First-principles data

Calculations on Ba3CrO5 [I4/mcm] with r2SCAN yield a ρ of 5.81 g/cm³, an E_hull (compound itself excluded from the hull) of -8 meV per atom and a cohesive energy of 5.43 eV per atom.
Calculations on KSi2O4Br [C2/m] with r2SCAN+rVV10 yield a ρ of 2.38 g/cm³ and a cohesive energy of 5.65 eV per atom.
Calculations on TaBO4 [I41/amd] with PBEsol yield a ρ of 8.01 g/cm³. Measurements on it find a density of 7.86 g/cm³ (behierite).
Calculations on V3Tc2F15 [Cc] with r2SCAN+U yield a ρ of 4.00 g/cm³.